{"formula": "AlTiN2", "sg": "No. 123", "xc": "DFT (r2SCAN)", "remark": "metallic, and in good metals electrons carry most of the heat", "electronic thermal conductivity by Wiedemann Franz at 300 K [W/(m K)]": 55, "bulk over shear modulus": 1.38, "longitudinal sound speed [km/s]": 10.8, "transverse sound speed [km/s]": 6.54, "mean sound speed [km/s]": 7.23, "Debye temperature [K]": 1034, "minimum lattice thermal conductivity [W/(m K)]": 3.1}
{"formula": "Y2MoCoSi2C", "sg": "No. 8", "xc": "DFT (r2SCAN)", "plasma frequency [eV]": 2.46, "rms Fermi velocity [×10⁵ m/s]": 2.48, "resistivity times mean free path [×10⁻¹⁶ Ω m²]": 21.3, "lowest plasma frequency [eV]": 2.30, "highest plasma frequency [eV]": 2.58, "resistivity times mean free path along best axis [×10⁻¹⁶ Ω m²]": 19.9}